Crystal, Space group, System, Method, Aluminum-27 nuclear quadrupole coupling eQV_zz/h [MHz], Local spin population from Voronoi analysis [electrons]
α-Al2O3, "R-3c, rhombohedral", "Cr_Al defect, charge 0, spin 3/2, about C3 symmetry, nucleus: Al with 6 O at 1.85 to 1.97 Å, 2.8 Å from the atom with the most spin, mean of 3 alike", PBEsol on HSE06 geometries, 1.48, 0.003
wurtzite AlN, P63mc, "C on N's site, charge 0, spin 1/2, about Cs symmetry, nucleus: Al with 3 N at 1.87 to 1.89 Å and 1 C at 2.03 Å, 2.03 Å from the atom with the most spin", r²SCAN on HSE06 geometries, 8.13, 0.075